Calculated properties

According to r²SCAN, Rb2NaGaF6 (Fm-3m) has an optical permittivity ε_opt of 2.10, a min. optical phonon freq. (Γ point) of 96 cm-1 and a frequency of the highest optical mode at the Γ point (LO–TO splitting included) of 531 cm-1.
At the evGW0 from PBE level, Ga2 In1 S1 Se2 (P1, #1) shows a minimum vertical QP gap in eigenvalue-only self-consistent GW with fixed W (evGW0) of 1.96 eV.
According to HSE06, Br5 Cd1 Cs3 (I4/mcm, #140) has a computed electronic band gap of 4.35 eV.
At the r²SCAN level, K2GaSbSe4 (C2) shows a formation energy of -0.88 eV per atom.